Simulation summary

Within r2SCAN+rVV10, Ba3 N2 Sb2 Sr3 (P63/mmc, hexagonal) is found to have a magnetic moment of 0.00 μB per atom.

Within r2SCAN, Ag3 Pd6 Sb1 (C2/m, monoclinic) is found to have a width of the spectral range with hyperbolic behavior of 0.00 eV, a chroma of 5.5, a lightness index L* of 83, an a* (+ red, − green) of -1, a b* color value (+ yellow, − blue) of 5 and a minimum ħω_p over polarizations of 3.78 eV.

Within r2SCAN+rVV10, Ge2 Sb4 Sr3 (P21/c, monoclinic) is found to have a heat of formation of -0.77 eV per atom.

Within r2SCAN+rVV10, arsenopyrite-type FeAsSe is found to have a shear modulus G of 115 GPa and a modulus of elasticity of 271 GPa.

Mg2 O8 Ti3 (P31c, trigonal) was studied in at 0 K, r2SCAN+rVV10, where its maximum clamped Pockels coefficient r^S equals 9.71 pm/V, its largest n³r at constant strain equals 92.9 pm/V and its maximum clamped electro-optic figure of merit n³r/ε (ε along the field) equals 2.77 pm/V.

Within r2SCAN+rVV10, Bi1 Cu1 Te2 (P3m1, trigonal) (remark: without LO-TO splitting) is found to have a maximum zone-center phonon frequency (no LO-TO splitting) of 162 cm⁻¹.

silver tetrabromoaluminate (P-42c, tetragonal) was studied in HSE06, where its calculated minimum direct energy gap equals 4.57 eV, its density equals 3.42 g/cm3 and its signed distance to the hull of all other phases (positive above) equals -48 meV atom⁻¹.

rock-salt BaTe (Fm-3m) was studied in HSE06, where its calculated minimum direct energy gap equals 2.74 eV, its calculated energy gap including spin-orbit interaction equals 2.04 eV, its density equals 5.03 g/cm3 and its signed distance to the hull of all other phases (positive above) equals -298 meV atom⁻¹. Measurements on it find a density of 5.13 g/cm³ (298 K).

Within r2SCAN+U, Ba1 Cu2 O4 Sr1 (P4/mmm, tetragonal) is found to have a density of 6.11 g/cm3 and a signed distance to the hull of all other phases (positive above) of 37 meV atom⁻¹.

Within r2SCAN+rVV10, Cu2 La3 Sn2 (Immm, orthorhombic) is found to have a density of 6.82 g/cm3, a signed distance to the hull of all other phases (positive above) of 61 meV atom⁻¹, an E_coh per atom of 4.59 eV per atom and an electronic DOS g(EF) of 0.56 per eV per atom.

Heusler Rh2MnGe was studied in r2SCAN, where its average volume per atom equals 13.8 A^3/atom.

NiTeO4 (P21/c) was studied in HSE06, on the structure from r2SCAN+U, of the electrons alone, at long wavelengths, where its refractive index from the HSE06 hybrid functional equals 2.073 and its Δn (HSE06) equals 0.090.

Within r2SCAN's bands fitted to HSE06's (with spin-orbit coupling), Be1 Cd1 Ge2 P4 (I-4, tetragonal) is found to have an electronic band gap used (HSE06 hybrid functional, spin-orbit effects included) of 1.71 eV.

Cs2Sn2O3 (Pnma) was studied in r2SCAN+rVV10, where its heat of formation equals -1.63 eV per atom.

Al1 O1 Ti3 (Cmcm, orthorhombic) was studied in r2SCAN, where its width of the spectral range with hyperbolic behavior equals 0.00 eV, its chroma equals 3, its lightness index L* equals 77.7, its a* (+ red, − green) equals -1, its b* color value (+ yellow, − blue) equals 2 and its minimum ħω_p over polarizations equals 2.12 eV.

Within r2SCAN+rVV10, Cu1 In1 La1 (P-62m, hexagonal) is found to have a magnetic moment of 0.00 μB per atom.

Al2 Se1 Te1 (P-6m2, hexagonal) was studied in r2SCAN+rVV10, where its average volume per atom equals 28.0 A^3/atom.

Ba2 Bi1 Sn2 (Cmmm, orthorhombic) was studied in r2SCAN+rVV10, where its heat of formation equals -0.84 eV per atom.

Within PBEsol, Ba2 Nb1 O4 (I4/mmm, tetragonal) is found to have a bulk elastic modulus of 124 GPa.

magnesium metagermanate ilmenite (temperature: 300, grain: 20, mass of: Mg, mass: 65.4) was studied in Boltzmann equation in r2SCAN+rVV10, with Mg's mass set to 65.4, where its average lattice thermal conductivity at room temperature for a grain size of 20 nm (BTE, r2SCAN, atomic mass of one element modified) equals 5.02 W/m·K.

Within r2SCAN+DMFT at 600 K with a fixed double counting, Al2 Fe8 Si1 (R-3m, rhombohedral) (double counting: fixed, bands: r2scan, kelvin: 600) is found to have a sensitivity of the electrical resistivity to a factor-of-ten decrease in the assumed scattering rate of 1 %, a paramagnetic PF (DMFT, 600 K) of 1.2 μW/(cm K²) and a κel (DMFT, PM phase, T = 600 K) of 8.1 W/m·K.

CuAlTe2 (I-42d) was studied in r2SCAN, where its lattice thermal conductivity along the most conductive direction at room temperature (BTE, r2SCAN) equals 9.91 W/m·K.

As1 Sn1 Te3 (R3m, rhombohedral) was studied in PBEsol with the coupling to phonons (remark: relaxed again to a c axis 7% shorter than its try's), where its electronic heat capacity coefficient γel equals 10.03 mJ/(mol K²).

Within r2SCAN, Al1 Ge3 Nd3 (Cmcm, orthorhombic) (spin-orbit: if heavy) is found to have an electrical resistivity of a square nanowire 8 nm wide at room temperature (r2SCAN, with any SOC correction) of 105.5 micro-ohm cm.

Within G₀W₀@r2SCAN, O8 Sn1 Zr3 (P1, triclinic) (start: r²SCAN, carriers: holes) is found to have a minimum directional hole effective mass (G₀W₀) of 1.53 m0, a one-shot GW effective mass of holes in the heaviest direction of 15.15 m0, an assured G0W0 hole DOS effective mass of 4.80 m0, a hole Fermi-surface complexity factor from one-shot GW of 2.6 and an assured hole Fermi-surface complexity factor Nv*K* at the G₀W₀ level of 2.6.

tricalcium tungstate (R-3, rhombohedral) was studied in r2SCAN, where its κ_lat along the a axis at room temperature from the phonon Boltzmann equation in r2SCAN equals 6.73 W/m·K, its r2SCAN lattice thermal conductivity κL in the b direction at room temperature from the phonon Boltzmann equation equals 6.73 W/m·K, its κL,c(300 K) from DFT (r2SCAN) + phonon BTE equals 6.19 W/m·K, its thermal-conductivity-weighted median phonon mean free path at room temperature from r2SCAN BTE calculations equals 56.3 nm, its lattice contribution to the thermal conductivity at room temperature (directional average, single isotope per element, r2SCAN + BTE) equals 6.58 W/m·K and its τ_4ph⁻¹/τ_tot⁻¹ for heat-carrying modes (r2SCAN-BTE, T = 300 K) equals 3.1 %.

Ir3 O8 Ru1 (Immm, orthorhombic) was studied in time-dependent r2SCAN, where its energy loss at the strongest EEL peak by time-dependent density functional theory equals 32.5 eV.

Within r2SCAN, Al1 Ge1 Ti1 (I41/amd, tetragonal) is found to have a shear modulus G of 85 GPa and a modulus of elasticity of 205 GPa.

Within r2SCAN, Tb2OSeF2 (P63/m) is found to have a heat of formation of -3.76 eV per atom.

Within r2SCAN+U, Ag1 Ni2 O6 Te1 (P1, triclinic) is found to have a maximum local magnetic moment of 1.69 μ_B, a magnetic polarization J of 0.10 T and an energetic preference for ferromagnetism over the lowest-lying alternative ordering of -26 meV per magnetic atom.

Mg1 Pd2 (Pnma, orthorhombic) was studied in isotropic Eliashberg theory in r2SCAN, where its r2SCAN-based critical temperature within the isotropic Migdal–Eliashberg formalism equals 0.0 K.

Within r2SCAN, Fe4 Ni15 Ti1 (P4/mmm, tetragonal) (remark: the magnetic order is undecided) is found to have a maximum local magnetic moment of 3.25 μ_B, a magnetic polarization J of 1.15 T, an absolute DOS spin polarization at EF of 58 % and an energetic preference for ferromagnetism over the lowest-lying alternative ordering of 2 meV per magnetic atom.